Relaxed structures from a DFT study of Gd on Ga's site in GaAl3P4 (P-43m)

They can include metastable forms and reference structures, such as a clean host or a free molecule. Learned potentials proposed many of the starting structures, and made any amorphous part.

A periodic cell (Al18Ga5GdP24, charge -2), relaxed in DD-RSH-CAM:
48
Lattice="-5.4726 -5.4726 5.4726 -5.4726 5.4726 5.4726 -5.4726 0 -10.9453" pbc="T T T"
P -6.829 1.337 -6.889
P -9.585 -1.382 -6.82
Al -8.134 -2.709 -5.47
Ga -5.447 0.038 -5.51
Al -8.137 2.686 -5.473
P -6.8 -1.322 -4.111
P -9.569 1.369 -4.128
P -9.391 -3.975 -3.965
P -12.476 3.904 -3.896
Al -13.629 -0.019 -2.764
Al -8.196 0.046 -2.758
Al -2.751 -0.004 -2.781
Al -10.916 -2.711 -2.707
Al -10.897 2.673 -2.679
P -14.879 -1.494 -1.476
P -4.082 -1.375 -1.396
P -9.554 -1.326 -1.369
P -6.831 1.394 -1.397
P -9.538 4.108 -1.381
P -6.803 -4.064 -1.332
P -12.294 1.334 -1.344
Ga -5.453 0.01 -0.053
Al -8.209 -2.718 -0.017
Ga -10.92 0.017 0.031
Gd -0.114 0.035 -0.011
Al -8.202 2.718 -0.02
P -9.582 -4.08 1.333
P -6.845 -1.307 1.315
P -4.094 1.376 1.329
P -12.303 -1.368 1.373
P -9.551 1.387 1.383
P -6.855 4.094 1.363
Al -10.941 -2.737 2.712
Al -5.462 -2.638 2.657
Al -8.179 0.011 2.745
Al -2.801 -0.02 2.748
Al -10.944 2.736 2.716
Al -5.46 2.759 2.716
Al -13.606 0.032 2.78
P -7.034 -3.868 3.873
P -9.617 -1.311 4.074
P -6.827 1.392 4.095
Al -8.263 -2.638 5.441
Ga -10.957 0.006 5.496
Ga -5.486 -0.022 5.452
Al -8.233 2.723 5.465
P -6.822 -1.383 6.822
P -9.58 1.352 6.856
